Computed values

Q: What does MVS give for Pb substituting for Ir in a sheet of IrSF (1 in 12)?
A: The total magnetic moment per cell is 1 Bohr magnetons and the maximum site-projected spin moment is 0.091 Bohr magnetons.

Q: What does DD-r2SCANH give for Bi substituting for Be in zinc-blende BeS [F-43m] (6.25% Bi) (remark: doubtful)?
A: The total magnetic moment per cell is 0.250 Bohr magnetons and the maximum site-projected spin moment is 0.076 Bohr magnetons.